Calculated properties

Formula, Space group, Method, Atomic volume [Å3/atom]
trigonal Ba2SrCd2, "P-3m1, No. 164", vdW-DF3-opt2, 41